DFT results

[PBEsol on HSE06 geometries] beta-gallium sesquioxide (C2/m), lithium-titanium pair (Li_Ga–Ti_Ga), net charge 0, electron spin 1/2, host Ga sites with 4 bonds to O averaging 1.84 Å and 6 averaging 2.00 Å, symmetry close to C1: total gallium spin population = -0.02 electrons, total lithium spin population = 0.00 electrons, total oxygen spin population = 1.02 electrons, total titanium spin population = 0.00 electrons
[r2SCAN on HSE06 geometries] gallium monophosphide, nitrogen-vacancy pair (N_P–Vac_Ga), -2 charge state, S = 1/2, symmetry close to C1: total gallium spin population = 0.10 electrons, total nitrogen spin population = 0.00 electrons, total phosphorus spin population = 0.90 electrons
[r2SCAN on HSE06 geometries] gallium mononitride, substitutional osmium impurity at the gallium site (Os_Ga), q = 0, S = 1/2, approximate Cs symmetry: total gallium spin population = 0.11 electrons, total nitrogen spin population = 0.29 electrons, total osmium spin population = 0.60 electrons